{"formula": "As at the Σ5 (310)[001] symmetric tilt grain boundary in bcc Mo", "case": "one solute atom per 0.78 nm²", "xc": "r2SCAN", "remark": "this method missed its lab check", "solute binding energy at the most stable site relative to a substitutional site in bulk Mo, negative if bound [eV]": -1.01}